Calculated properties

Interstitial Ru in wurtzite GaN [P63mc] (charge +1, spin 1/2, about Cs symmetry, nucleus: Ga with 4 N at 1.94 to 1.95 Å, 4.12 Å from the atom with the most spin, mean of 2 alike) was studied in PBEsol on HSE06 geometries (remark: this charge is never the stable one; the isotropic part lacks core polarization), where its ⁶⁹Ga isotropic hyperfine coupling equals 26.4 MHz and its Ga-69 dipolar hyperfine constant A_dip (A∥ = A_iso + 2A_dip) equals 0.97 MHz.